Compound	Symmetry	Functional	Computed band gap Eg [eV]
InGa2N3	Cmc21	HSE06	2.19
In4GeTe3S	No. 205	r2SCAN+rVV10	1.09